Simulation summary

K3CuS2 (I4_1/amd, No. 141) was studied in PET-MAD-S 1.6 (machine-learned potential), where its Hill-averaged shear modulus GH equals 7.90 GPa, its VRH Young's modulus equals 20.94 GPa, its Voigt-Reuss-Hill Poisson ratio ν_VRH equals 0.324, its polycrystalline longitudinal sound velocity equals 3.577 km s⁻¹, its vt (polycrystal) equals 1.824 km s⁻¹ and its Debye temperature from elastic constants equals 199.1 K.

Ba4SbTe2Cl (I4/mmm) was studied in PET-MAD-S 1.6+D3(BJ) (machine-learned potential), where its Hill-averaged shear modulus GH equals 18.42 GPa, its VRH Young's modulus equals 45.63 GPa, its elastic stiffness coefficient c11 equals 78.11 GPa, its elastic stiffness coefficient c12 equals 8.13 GPa, its elastic stiffness coefficient c13 equals 7.64 GPa and its elastic stiffness coefficient c33 equals 60.52 GPa.

Cr7Ga3 (C2/m, No. 12) was studied in MACE-MPA-0 (machine-learned potential), where its Hill-averaged shear modulus GH equals 43.53 GPa, its VRH Young's modulus equals 117.0 GPa, its Voigt-Reuss-Hill Poisson ratio ν_VRH equals 0.344, its polycrystalline longitudinal sound velocity equals 5.002 km s⁻¹, its vt (polycrystal) equals 2.439 km s⁻¹ and its Debye temperature from elastic constants equals 346.9 K.

Within PET-OMAD-S (machine-learned potential), Nb8Ga (I4/mmm, No. 139) is found to have a Hill-averaged shear modulus GH of 20.49 GPa, a VRH Young's modulus of 58.78 GPa, an elastic stiffness coefficient c11 of 164.7 GPa, an elastic stiffness coefficient c12 of 156.6 GPa, an elastic stiffness coefficient c13 of 123.3 GPa and an elastic stiffness coefficient c33 of 207.5 GPa.

Within SevenNet-l3i5 (machine-learned potential), Nb2MoCrN4 (P-6m2) is found to have a Hill-averaged shear modulus GH of 43.18 GPa, a VRH Young's modulus of 123.5 GPa, an elastic stiffness coefficient c11 of 376.5 GPa, an elastic stiffness coefficient c12 of 197.2 GPa, an elastic stiffness coefficient c13 of 268.2 GPa and an elastic stiffness coefficient c33 of 529.9 GPa.

SrB2S4 (Cccm, No. 66) was studied in DFT-PBEsol, where its Hill-averaged shear modulus GH equals 27.04 GPa, its VRH Young's modulus equals 68.21 GPa, its total-energy difference E − E_R-3 equals -65.24 meV atom⁻¹, its Voigt-Reuss-Hill Poisson ratio ν_VRH equals 0.261 and its polycrystalline longitudinal sound velocity equals 5.302 km s⁻¹.

Within SevenNet-0 (machine-learned potential), Ag2ZnSiO4 (I-4, No. 82) is found to have a Hill-averaged shear modulus GH of 14.70 GPa, a VRH Young's modulus of 42.04 GPa, an elastic stiffness coefficient c11 of 127.5 GPa, an elastic stiffness coefficient c12 of 101.4 GPa, an elastic stiffness coefficient c13 of 87.20 GPa and an elastic stiffness coefficient c33 of 105.5 GPa.

SnGeSeTe (R3m, No. 160) was studied in MACE-MPA-0 (machine-learned potential), where its Hill-averaged shear modulus GH equals 13.57 GPa, its VRH Young's modulus equals 35.12 GPa, its elastic stiffness coefficient c11 equals 64.09 GPa, its elastic stiffness coefficient c12 equals 20.16 GPa, its elastic stiffness coefficient c13 equals 22.02 GPa and its elastic stiffness coefficient c33 equals 26.05 GPa.

Within MACE-MPA-0 (machine-learned potential), Pd2AuSn (P4/mmm, No. 123) is found to have a Hill-averaged shear modulus GH of 31.15 GPa, a VRH Young's modulus of 86.27 GPa, an elastic stiffness coefficient c11 of 164.5 GPa, an elastic stiffness coefficient c12 of 109.3 GPa, an elastic stiffness coefficient c13 of 105.7 GPa and an elastic stiffness coefficient c33 of 151.9 GPa.

Within PET-OMAD-S (machine-learned potential), K2InYI6 (R3, No. 146) is found to have a Hill-averaged shear modulus GH of 3.68 GPa, a VRH Young's modulus of 10.01 GPa, an elastic stiffness coefficient c11 of 19.67 GPa, an elastic stiffness coefficient c12 of 11.66 GPa, an elastic stiffness coefficient c13 of 10.15 GPa and an elastic stiffness coefficient c33 of 11.64 GPa.

Within MACE-MPA-0 (machine-learned potential), Fe7Mn3 (P3m1, No. 156) is found to have a Hill-averaged shear modulus GH of 89.68 GPa, a VRH Young's modulus of 237.0 GPa, an elastic stiffness coefficient c11 of 377.5 GPa, an elastic stiffness coefficient c12 of 193.5 GPa, an elastic stiffness coefficient c13 of 107.4 GPa and an elastic stiffness coefficient c33 of 423.0 GPa.

BeCd3S2Se2 (R3m) was studied in PET-OMAD-S (machine-learned potential), where its Hill-averaged shear modulus GH equals 15.39 GPa, its VRH Young's modulus equals 42.46 GPa, its elastic stiffness coefficient c11 equals 72.00 GPa, its elastic stiffness coefficient c12 equals 48.67 GPa, its elastic stiffness coefficient c13 equals 43.83 GPa and its elastic stiffness coefficient c33 equals 120.4 GPa.